crystal; symmetry; experimental value; method; result
cubic TiMoRe2; Fm-3m; -; DFT (PBEsol); "density ρ 14.48 g/cm3; decomposition energy ΔEd (compound minus competing phases) -19 meV per atom; DOS at EF 0.38 per eV per atom"
La5NdAl6O18; P321; -; r2SCAN meta-GGA; "density ρ 6.57 g/cm3; decomposition energy ΔEd (compound minus competing phases) 1 meV per atom"
tetragonal LaCd9Zn2; I41/amd; -; r2SCAN meta-GGA; "density ρ 8.34 g/cm3; decomposition energy ΔEd (compound minus competing phases) 47 meV per atom; cohesive energy per atom 1.55 eV atom⁻¹; DOS at EF 0.31 per eV per atom"
trigonal MoRe3B4; P3m1; -; r2SCAN meta-GGA; "density ρ 13.63 g/cm3; cohesive energy per atom 6.93 eV atom⁻¹; DOS at EF 0.336 per eV per atom"
tetragonal MnOsAl3; P4/mmm; -; r2SCAN meta-GGA; "density ρ 7.83 g/cm3; decomposition energy ΔEd (compound minus competing phases) 119 meV per atom; cohesive energy per atom 4.82 eV atom⁻¹; DOS at EF 0.29 per eV per atom"
monoclinic W5Si3Te3Se7S6; Pm; -; r²SCAN+rVV10; "density ρ 5.83 g/cm3; decomposition energy ΔEd (compound minus competing phases) 75 meV per atom; cohesive energy per atom 4.75 eV atom⁻¹"
InS; I4/mmm; InS (Pnnm): density 5.18 g/cm³; r²SCAN+rVV10; "density ρ 5.54 g/cm3; cohesive energy per atom 3.53 eV atom⁻¹"
Pd6Ga2O9; P2/m; -; r2SCAN meta-GGA; "density ρ 7.55 g/cm3; decomposition energy ΔEd (compound minus competing phases) 41 meV per atom; cohesive energy per atom 4.25 eV atom⁻¹; DOS at EF 0.14 per eV per atom"
monoclinic Cs2MnWN4; Cm; -; r2SCAN meta-GGA; "density ρ 6.12 g/cm3; decomposition energy ΔEd (compound minus competing phases) 62 meV per atom; cohesive energy per atom 4.50 eV atom⁻¹; DOS at EF 0.22 per eV per atom"
Cs3H2I; P-3m1; -; r²SCAN+rVV10; "density ρ 3.76 g/cm3; decomposition energy ΔEd (compound minus competing phases) 45 meV per atom; cohesive energy per atom 2.16 eV atom⁻¹"
tetragonal LiTiNbPd; P4/nmm; -; r2SCAN meta-GGA; "density ρ 6.55 g/cm3; decomposition energy ΔEd (compound minus competing phases) 23 meV per atom; DOS at EF 0.70 per eV per atom"
monoclinic Cu2CdSiP4; Pc; -; r2SCAN meta-GGA; "density ρ 4.81 g/cm3; cohesive energy per atom 3.45 eV atom⁻¹"
monoclinic nitrogen oxide trifluoride; P21/c; -; r²SCAN+rVV10; "density ρ 2.34 g/cm3; decomposition energy ΔEd (compound minus competing phases) -133 meV per atom; cohesive energy per atom 2.63 eV atom⁻¹"
cubic Ni4Ga3Ge; Im-3m; -; r2SCAN meta-GGA; "density ρ 8.93 g/cm3; decomposition energy ΔEd (compound minus competing phases) 99 meV per atom; cohesive energy per atom 4.15 eV atom⁻¹; DOS at EF 0.39 per eV per atom"
rhombohedral germanium arsenide; R3m; GeAs (tetragonal high-pressure phase (distorted NaCl), quenched, I4mm): density 6.1 g/cm³ (X-ray density); r²SCAN+rVV10; "density ρ 5.08 g/cm3; decomposition energy ΔEd (compound minus competing phases) 20 meV per atom; cohesive energy per atom 3.60 eV atom⁻¹"
orthorhombic Sr2Pt2Ag; Immm; -; r2SCAN meta-GGA; "density ρ 9.32 g/cm3; decomposition energy ΔEd (compound minus competing phases) -11 meV per atom; cohesive energy per atom 4.31 eV atom⁻¹; DOS at EF 0.31 per eV per atom"